DFT results

r2SCAN+rVV10 predicts that RbNpS₃ (Pm-3m) has a nearest neighbours (Np–S) of 2.59 Å and a nearest neighbours (Rb–S) of 3.66 Å. r2SCAN+U predicts that Rb₃NiO₃ (C2/m) has an electron density of states mass of 15 m_e, an effective density of conduction states at 300 K of 1.4e+21 per cm³, a distance to the next conduction band of its spin of 0.03 eV, a hole mass of 8.3 m_e, a hole density of states mass of 6.3 m_e and an effective density of valence states at 300 K of 4e+20 per cm³. r2SCAN+U+rVV10 gives Cs₂AgCuBr₄Cl₂ (I4/mmm) a mean Bader basin volume (Cs) of 36.1 Å³, a mean Bader basin volume (Ag) of 17.3 Å³, a mean Bader basin volume (Cu) of 12.1 Å³, a mean Bader basin volume (Br) of 32.5 Å³ and a mean Bader basin volume (Cl) of 30.1 Å³. r2SCAN+rVV10 predicts that Ba2TeSe (R-3m) has a nearest neighbours (Ba–Se) of 3.34 Å and a nearest neighbours (Ba–Te) of 3.47 Å. DFT (r2SCAN) gives V₆MoRh₅ (P2/m) a formation energy of -0.3 eV per atom. DFT (r2SCAN) gives CaLaNi₄In₂ (Pmm2) a permittivity at 633 nm (ε1) of -4.8 and a permittivity at 633 nm (ε2) of 16. r2SCAN+rVV10 shifted to the HSE06 gap gives Ra(OH)Cl·2H₂O (P4/nmm) an onset of direct absorption at 1 per μm of 6.45 eV, a calculated onset above band gap of 0.11 eV, an onset of direct absorption at 10 per μm of 7.62 eV, a direct absorption at 589 nm of 0.00 per μm and an efficiency of an ideal solar cell 0.5 μm thick by direct absorption of 0.0 %. r2SCAN+U gives BaSr₇Mn₃Ti₅O₂₄ (Cm) a mean Bader charge (Ba) of 1.56 e, a mean Bader charge (Sr) of 1.63 e, a mean Bader charge (Mn) of 2.02 e, a mean Bader charge (Ti) of 2.37 e and a mean Bader charge (O) of -1.29 e.